First-principles data

## o-HfO$_{2}$ [Pca2$_{1}$], titanium-zirconium pair ($\mathrm{Ti_{Hf}}$–$\mathrm{Zr_{Hf}}$), charge +1, spin 1/2, about C1 symmetry, nucleus: Hf with 7 O at 2.02 to 2.22 Å, 3.16 Å from the atom with the most spin
DD-PBE0 on HSE06 geometries results
remark: a lower, rearranged state exists; the electron may be partly the host's own
net spin on the atom (in its Voronoi cell): -0.005 electrons

## 4H-SiC, aluminum-scandium pair ($\mathrm{Al_{Si}}$–$\mathrm{Sc_{Si}}$), 4H polytype, charge -1, spin 1/2, on the hexagonal site of Si and the quasi-cubic site of Si, about Cs symmetry, nucleus: Si with 4 C at 1.83 to 1.88 Å, 1.83 Å from the atom with the most spin, mean of 2 alike
DD-PBE0 on HSE06 geometries results
net spin on the atom (in its Voronoi cell): 0.004 electrons

## Si, gold-sulfur pair ($\mathrm{Au_{Si}}$–$\mathrm{S_{Si}}$), charge 0, spin 1/2, about Cs symmetry, nucleus: Si with 4 Si at 2.36 to 2.37 Å, 5.91 Å from the atom with the most spin, mean of 2 alike
PBEsol on HSE06 geometries results
net spin on the atom (in its Voronoi cell): 0.033 electrons

## A-type La$_{2}$O$_{3}$, copper substitutional on lanthanum, charge +2, spin 1, about C1 symmetry, nucleus: La with 7 O at 2.33 to 2.77 Å, 2.75 Å from the atom with the most spin
hybrid DFT (HSE06) results
remark: a lower, rearranged state exists
net spin on the atom (in its Voronoi cell): -0.010 electrons
net p spin on the atom (in its PAW sphere): -0.002 electrons
net d spin on the atom (in its PAW sphere): -0.004 electrons
net f spin on the atom (in its PAW sphere): -0.001 electrons

## zinc-blende GaP [F-43m], O on P's site next to Zn on Ga's site, charge -1, spin 1/2, about Cs symmetry, nucleus: P with 4 Ga at 2.35 to 2.38 Å, 2.38 Å from the atom with the most spin, mean of 2 alike
r2SCAN on HSE06 geometries results
remark: this charge is never the stable one
net spin on the atom (in its Voronoi cell): 0.059 electrons

## m-ZrO$_{2}$, osmium substitutional on zirconium, charge -3, spin 1/2, about C1 symmetry, nucleus: Zr with 7 O at 2.10 to 2.25 Å, 2.9 Å from the atom with the most spin
r2SCAN on HSE06 geometries results
remark: this charge is never the stable one
net spin on the atom (in its Voronoi cell): -0.030 electrons

## Ge, chromium interstitial, at the measured lattice, charge +1, spin 5/2, about Td symmetry, nucleus: Ge with 4 Ge at 2.45 Å, 4.71 Å from the atom with the most spin, mean of 12 alike
DD-PBE0 on HSE06 geometries results
net spin on the atom (in its Voronoi cell): 0.008 electrons

## ZrHfO$_{4}$ [Pc], tantalum-vacancy pair ($\mathrm{Ta_{Hf}}$–$\mathrm{V_{O}}$), polar orthorhombic phase, Hf and Zr in alternate (001) planes, charge -2, spin 1/2, on the O site with 1 Hf and 2 Zr at a mean 2.11 Å, about C1 symmetry, nucleus: Zr with 6 O at 2.16 to 2.46 Å and 1 Ta at 2.83 Å, 2.83 Å from the atom with the most spin
hybrid DFT (HSE06) results
net spin on the atom (in its Voronoi cell): 0.069 electrons
net s spin on the atom (in its PAW sphere): 0.001 electrons
net p spin on the atom (in its PAW sphere): 0.001 electrons
net d spin on the atom (in its PAW sphere): 0.042 electrons
net f spin on the atom (in its PAW sphere): 0.001 electrons

## zinc-blende GaAs [F-43m], As on Ga's site next to a vacancy of Ga, charge -2, spin 1/2, about Cs symmetry, nucleus: As with 3 Ga at 2.43 to 2.44 Å, 7.84 Å from the atom with the most spin
PBEsol on HSE06 geometries results
net spin on the atom (in its Voronoi cell): 0.022 electrons